Calculated properties

DFT-PBEsol predicts that Na₂CoAlO₄ (C2/m) has a mean Na–neighbor distance (6 nearest neighbors) of 2.324 Å.

DFT-PBEsol gives NaLi2Sc3N3Cl3 (Cm) a mean Na–neighbor distance (6 nearest neighbors) of 2.598 Å and a mean Li–neighbor distance (6 nearest neighbors) of 2.521 Å.

DFT-PBEsol gives Na₂AgIn₃S₆ (C2/m) a mean Na–neighbor distance (6 nearest neighbors) of 2.833 Å and a mean Ag–neighbor distance (6 nearest neighbors) of 2.770 Å.

DFT-PBE gives Na3LiC2O6 (Cm) a mean Na–neighbor distance (6 nearest neighbors) of 2.472 Å and a mean Li–neighbor distance (6 nearest neighbors) of 2.327 Å.

DFT-PBEsol predicts that NaLiCO₃ (sodium lithium carbonate) (C2/m) has a mean Na–neighbor distance (6 nearest neighbors) of 2.334 Å and a mean Li–neighbor distance (6 nearest neighbors) of 2.357 Å.

DFT-PBEsol predicts that NaLi₃C₂O₆ (C2/m) has a mean Na–neighbor distance (6 nearest neighbors) of 2.285 Å and a mean Li–neighbor distance (6 nearest neighbors) of 2.256 Å.